Simulation summary

When KHCO$_{3}$ (potassium acid carbonate) (#1) is calculated with r2SCAN, for one domain at 0 K, the size of the longitudinal piezoelectric coefficient d along c is 3.5 pC/N. When HgRb$_{6}$Se$_{4}$ (#186) is calculated with r2SCAN+rVV10, for one domain at 0 K, the size of the longitudinal piezoelectric coefficient d along c is 42.5 pC/N.